[DFT-r2SCAN] TbFe4P12 in #204: states at the Fermi level per eV per atom of its element (Tb 5d) = 0.065, states at the Fermi level per eV per atom of its element (Fe 3d) = 0.72, states at the Fermi level per eV per atom of its element (P 3p) = 0.23
[DFT-r2SCAN] Ba3Pd4Al7 in #12: permittivity at 633 nm (ε1) = -5.2, permittivity at 633 nm (ε2) = 10